r2SCAN meta-GGA predicts that YbTaB2 [Amm2] has a magnetic moment of 0.0 μB/atom.
r²SCAN+rVV10 predicts that Cu2TeS3 [P31m] has a magnetic moment of 0.0 μB/atom.
r²SCAN+D3 predicts that Cu3I4 [P-43m] has a magnetic moment of 0.0 μB/atom.
r2SCAN meta-GGA gives BaEr6Ir2Po2 [Imm2] (remark: 4f moments left out) a magnetic moment of 0.1 μB/atom.
r2SCAN meta-GGA predicts that Li3Ni4MnO8 [P1] has a magnetic moment of 0.0 μB/atom.
rev-vdW-DF2 gives NaNbOBr4 [P1] a magnetic moment of 0.0 μB/atom.
r2SCAN meta-GGA gives rocksaline MgMoN2 a magnetic moment of 0.0 μB/atom.
r²SCAN+U gives AgNiF4 [P2_1/c] a magnetic moment of 0.0 μB/atom.
r²SCAN+rVV10 gives C3Bi [R-3m] a magnetic moment of 0.0 μB/atom.
Experiment gives Mn3O4 (spinel) a saturation moment per atom of 0.264 μB. r²SCAN+U gives Mn3O4 [R-3m] a magnetic moment of 0.0 μB/atom.
r²SCAN0 gives B2 table salt a magnetic moment of 0.0 μB/atom.
DFT (PBE) predicts that ReP [P2_13] has a magnetic moment of 0.0 μB/atom.
r²SCAN+U predicts that SrNiSi2O6 [I4] has a magnetic moment of 0.0 μB/atom.
r2SCAN meta-GGA gives BaNi(CO3)2 [R-3] a magnetic moment of 0.0 μB/atom.
r²SCAN+rVV10 gives Rb2Pt2CrS4 [Fmmm] a magnetic moment of 0.0 μB/atom.
r²SCAN+rVV10 gives Na2WCl6 [P2_1/c] a magnetic moment of 0.0 μB/atom.
r2SCAN meta-GGA predicts that TiCo2Be [Fm-3m] has a magnetic moment of 0.0 μB/atom.
r2SCAN meta-GGA gives NaMn4AsS3 [P4mm] a magnetic moment of 0.0 μB/atom.
DFT (PBE) predicts that CaY [Pm-3m] has a magnetic moment of 0.0 μB/atom.
r2SCAN meta-GGA predicts that RbPS3 [R3m] has a magnetic moment of 0.0 μB/atom.
r²SCAN+rVV10 predicts that Cs2RbAg3Sb2 [R-3m] has a magnetic moment of 0.0 μB/atom.
r²SCAN+U gives Ni6V2O11 [R-3] a magnetic moment of 0.0 μB/atom.
r2SCAN meta-GGA gives niobium sesquioxide [R-3] a magnetic moment of 0.0 μB/atom.
DFT (PBE) gives Sc2NiSi [P2_1/m] a magnetic moment of 0.0 μB/atom.
r²SCAN+rVV10 gives NdReB2O8 [P-1] (remark: 4f moments left out) a magnetic moment of 0.0 μB/atom.
r2SCAN meta-GGA predicts that V2Co10PdPt3 [Pmm2] has a magnetic moment of 0.9 μB/atom.
r2SCAN meta-GGA gives KGdPt5Cd2 [R-3m] a magnetic moment of 0.8 μB/atom.
r²SCAN+rVV10 predicts that Ca3LuSb3 [R3c] has a magnetic moment of 0.0 μB/atom.
HSE06 hybrid DFT predicts that Li2SiN2 [Ibam] has a magnetic moment of 0.0 μB/atom.
r2SCAN meta-GGA gives ZrPd2Cd [Fm-3m] a magnetic moment of 0.0 μB/atom.
r²SCAN+rVV10 gives BiSn2Se2I3 [Cmc2_1] a magnetic moment of 0.0 μB/atom.
r²SCANh gives Mg2ZnWO6 [R3] a magnetic moment of 0.0 μB/atom.